Calculations on tetragonal RuCoCuAl [No. 99] with MACE-MPA-0 (machine-learned potential) yield a shear modulus (Hill average) of 75.55 GPa, a Young's modulus (Hill average) of 199.2 GPa, an elastic constant C11 of 229.5 GPa, an elastic constant C12 of 155.6 GPa, an elastic constant C13 of 160.9 GPa and an elastic constant C33 of 230.1 GPa.

Calculations on In4Ga3AlSb8 [P-4m2] with PET-OMat-S (machine-learned potential) yield a shear modulus (Hill average) of 21.38 GPa, a Young's modulus (Hill average) of 54.42 GPa, an elastic constant C11 of 72.72 GPa, an elastic constant C12 of 17.12 GPa, an elastic constant C13 of 30.52 GPa and an elastic constant C33 of 57.43 GPa.

Calculations on CsSnH [P21/m] with GGA-PBEsol yield a shear modulus (Hill average) of 5.82 GPa, a Young's modulus (Hill average) of 15.06 GPa, a Poisson's ratio (Hill average) of 0.294, a longitudinal speed of sound in a polycrystal of 2.145 km/s and a transverse speed of sound in a polycrystal of 1.159 km/s.

With Stillinger-Weber (force field), we obtain for rhombohedral Hg3Zn2S5 [No. 160] a shear modulus (Hill average) of 27.60 GPa, a Young's modulus (Hill average) of 74.53 GPa, an elastic constant C11 of 126.1 GPa, an elastic constant C12 of 63.61 GPa, an elastic constant C13 of 60.48 GPa and an elastic constant C33 of 125.7 GPa.

With MACE-MPA-0 (machine-learned potential), we obtain for monoclinic Sc4Pd3Au [No. 6] a shear modulus (Hill average) of 26.87 GPa, a Young's modulus (Hill average) of 73.07 GPa, a Poisson's ratio (Hill average) of 0.359, a longitudinal speed of sound in a polycrystal of 4.067 km/s, a transverse speed of sound in a polycrystal of 1.905 km/s and an elastic Debye temperature of 237.2 K.

Calculations on rhombohedral SnB2MoO6 [No. 148] with MACE-MPA-0 (machine-learned potential) yield a shear modulus (Hill average) of 28.62 GPa, a Young's modulus (Hill average) of 76.99 GPa, an elastic constant C11 of 172.5 GPa, an elastic constant C12 of 77.08 GPa, an elastic constant C13 of 62.68 GPa and an elastic constant C33 of 76.64 GPa.

With PET-MAD-S 1.6 (machine-learned potential), we obtain for tetragonal Fr2PdF5 [No. 123] a shear modulus (Hill average) of 15.70 GPa, a Young's modulus (Hill average) of 40.28 GPa, an elastic constant C11 of 46.78 GPa, an elastic constant C12 of 8.07 GPa, an elastic constant C13 of 24.92 GPa and an elastic constant C33 of 100.9 GPa.

With SevenNet-l3i5 (machine-learned potential), we obtain for Hf4C2TeSe [P-6m2] a shear modulus (Hill average) of 62.91 GPa, a Young's modulus (Hill average) of 167.0 GPa, an elastic constant C11 of 250.3 GPa, an elastic constant C12 of 109.9 GPa, an elastic constant C13 of 122.0 GPa and an elastic constant C33 of 243.0 GPa.